crystal	case	method	remark	result
gaseous Ti(SiH3)4	name: tetrakis(silyl)titanium	ωB97X-D3(BJ)	-	Hirshfeld charge on Ti 0.28 e; Hirshfeld charge on each silyl ligand -0.07 e
hydroxylated monoclinic HfO2(-111) surface (2.3 terminal OH/nm², 2.3 bridging OH/nm²)	surface Hf atom (bonded to 6 O, and to N of the adsorbate; 1.5 Å below the adsorbate-free surface's top heavy atom) beside the adsorbed product of the step O-H* + O-Hf(NMe2)3* → (O)2Hf(NMe2)2* + HNMe2 (earlier: Hf(NMe2)4 binds at O-H and loses NMe2 as HNMe2), coverage 0.76 per nm²	HSE06 ΔSCF on r2SCAN+rVV10 geometries	its lab check passed, but had no case like this; its calibration, in a metal, may not carry over; the product may have lower forms; less sure for a transition metal in a compound	Hf 4f7/2 core-electron binding energy (CEBE) from the adsorbate-free substrate's vacuum level on a scale anchored to one measured line 21.25 eV
a-InGaZnO4 at a low density of 5.24 g/cm³	Zn atom (bonded to 4 O at 1.87 to 2.02 Å), defect-free, quenched sample 3	r2SCAN with semicore states	such values missed their lab check; a learned potential made the glass	⁶⁷Zn C_Q 30.5 MHz
elementary step CH3C(O)NCH2* + O* → CH3C(O)NCH* + OH* on Ru(0001)	-	r2SCAN+rVV10//rev-vdW-DF2	the same calculation in rev-vdW-DF2 missed its lab check	ΔE‡ from the separately adsorbed reactants 1.71 eV